First-principles data

* monoclinic NbV6Mo2(001) slab (C2/m), 8.7 Å film: HSE06 (remark: doubtful: it includes the strain energy of another functional's geometry) surface energy γ 2.90 J m-2
* RaAg2SnSe4 (I222), (001) surface, 8.5 Å film: PET-MAD-S 1.6 (machine-learned potential) surface energy γ 0.30 J m-2
* D019 Fe3Ga (P63/mmc), (10-10) surface, 13.2 Å film: MACE-MPA-0 (machine-learned potential) surface energy γ 1.62 J m-2
* hexagonal YZn2Ga(10-10) slab (P63/mmc), 11.1 Å film: PBEsol surface energy γ 1.44 J m-2
* cubic ScHfIrCo(110) slab (F-43m), 9.0 Å film: HSE06 (remark: doubtful: it includes the strain energy of another functional's geometry) surface energy γ 2.08 J m-2
* orthorhombic PdAl3(100) slab (Pnma), 16.8 Å film: PET-OMAD-S (machine-learned potential) surface energy γ 1.48 J m-2
* RbGeSbBr6 (P312), (11-20) surface, 3.6 Å film: HSE06 (remark: doubtful: it includes the strain energy of another functional's geometry) surface energy γ 0.12 J m-2
* orthorhombic Y2PdGe(110) slab (Amm2), 11.5 Å film: HSE12 (remark: doubtful: it includes the strain energy of another functional's geometry) surface energy γ 1.09 J m-2
* rhombohedral BaLa2Co(11-20) slab (R-3m), 6.0 Å film: r²SCAN surface energy γ 0.56 J m-2
* cubic Rb2ReI6(111) slab (Fm-3m), 13.0 Å film: HSE06 (remark: not the ground state) surface energy γ 0.04 J m-2
* tetragonal WPd3Cu2(110) slab (P4/mmm), 3.9 Å film: HSE06 (remark: doubtful: it includes the strain energy of another functional's geometry) surface energy γ 1.81 J m-2
* rhombohedral CoNi2Zn(10-10) slab (R-3m), 3.6 Å film: r²SCAN surface energy γ 1.95 J m-2
* monoclinic BaSn2Te3(010) slab (C2/c), 9.9 Å film: PBEsol surface energy γ 0.25 J m-2
* cubic SrSnF6(001) slab (Fm-3m), 4.4 Å film: PBEsol+D3(BJ) surface energy γ 0.39 J m-2
* orthorhombic CdZn2Te3(010) slab (Imm2), 6.6 Å film: HISS (remark: doubtful: it includes the strain energy of another functional's geometry) surface energy γ 0.32 J m-2
* hexagonal Pt3Sn(0001) slab (P63/mmc), 9.2 Å film: MS-PBEl (remark: doubtful: it includes the strain energy of another functional's geometry) surface energy γ 1.19 J m-2
* monoclinic MgTl2Cl4(010) slab (C2/m), 9.5 Å film: MS0 (remark: doubtful: it includes the strain energy of another functional's geometry) surface energy γ 0.17 J m-2
* hexagonal HfNbCS(11-20) slab (P-6m2), 5.0 Å film: PBEsol surface energy γ 2.33 J m-2
* tetragonal HfZrBi(110) slab (I4mm), 10.6 Å film: HSEsol+SOC (remark: doubtful: it includes the strain energy of another functional's geometry) surface energy γ 1.46 J m-2
* antifluorite Rb2O(110) slab, 4.7 Å film: r2SCAN+SOC surface energy γ 0.25 J m-2
* Rh2Sb (Pnma), (100) surface, 11.4 Å film: HSE06 (remark: doubtful: it includes the strain energy of another functional's geometry) surface energy γ 1.41 J m-2
* tetragonal Zr2Ni2Sn(100) slab (P42/mnm), 10.5 Å film: vdW-DF (remark: doubtful: it includes the strain energy of another functional's geometry) surface energy γ 1.78 J m-2
* tetragonal Ru4NiAl5(110) slab (P4/mmm), 8.4 Å film: PBEsol surface energy γ 2.41 J m-2
* monoclinic VSi2O6(001) slab (C2/c), 5.0 Å film: r²SCAN surface energy γ 1.62 J m-2